AlGa7As8 (F-43m), scandium at the aluminum position (Sc_Al), chemically ordered alloy; HSE; Sc–As nearest-neighbour bond length for charge 0: 2.58 angstrom; Sc displacement from the ideal lattice site, charge state 0: 0.07 angstrom